We ran DFT (PBEsol) on substitutional Al on the Co site (Al$_{\mathrm{Co}}$) in cobalt monosilicide (space group No. 198) (remark: not checked against measurements; may not be converged with the cell's size) and found that its defect formation energy relative to the lowest-energy Al site at the Co-rich limit where a native defect becomes spontaneous is 4.11 eV, its defect formation energy relative to the lowest-energy Al site at the Si-rich limit where a native defect becomes spontaneous is 0.03 eV and its defect formation energy relative to the lowest-energy Al site, with chemical potentials halfway between their extremes is 2.07 eV.